Q: What does HSE06 give for RuOs2P12 (P-1) (remark: doubtful: it includes the strain energy of another functional's geometry)?
A: The ΔH_mix relative to OsP4 (P-1) and RuP4 (P-1) is 1.325 meV per atom.